Computed values

r²SCAN+rVV10 run on P-421c Pd4Se(001) on Fm-3m MgS(100) (remark: this method failed a lab check: work of separation) finished: work per unit area to separate the interface into two free surfaces = 1.61 J m-2